ZrO2 + 3.12 at.% Ba (cation basis), orthorhombic Pbca, antipolar, with 1.56% of O sites empty to balance the dopant charge, in-plane lattice fixed to the polar phase's (001) plane at +2% biaxial strain, most stable orientation of this phase, one Zr31BaO63 special quasirandom structure
functional: HSE06 on r2SCAN+rVV10 geometries
remark: not checked against measurements
energy relative to the polar Pca21 film: -17.8 meV per formula unit

tetragonal P42/nmc ZrO2 with Y substituting 6.25% of the cation sites and charge-compensating vacancies on 1.56% of the O sites, in-plane lattice fixed to the polar phase's (111) plane at -2% biaxial strain, most stable orientation of this phase, one Zr30Y2O63 special quasirandom structure
functional: HSE06 on r2SCAN+rVV10 geometries
remark: the same calculation in r2SCAN+rVV10 missed its lab check
energy relative to the polar Pca21 film: -11.9 meV per formula unit